First-principles data

Li2Ca2PAs (P-6m2) by DFT-PBEsol → hole effective mass (harmonic mean over directions) 0.226 m0, arithmetic mean of the Voigt and Reuss shear moduli 41.90 GPa, Young's modulus (Voigt–Reuss–Hill average) 98.41 GPa, elastic stiffness constant C11 119.7 GPa, elastic stiffness constant C12 26.25 GPa
BeSr3N2O (No. 123) by DFT-r2SCAN → hole effective mass (harmonic mean over directions) 0.745 m0